{"compound": "V_O+NH defect near the interface of orthorhombic-phase HfO2(100) on amorphous SiO2", "system": "0.3 Å from interface 1, on the orthorhombic HfO2 side", "method": "r2SCAN meta-GGA", "remark": "one site in one model; includes a wider rearrangement of the stack; not checked against measurements", "binding energy with respect to a gas-phase NH radical, positive when bound, with charge q = +1 before and after [eV]": 4.68}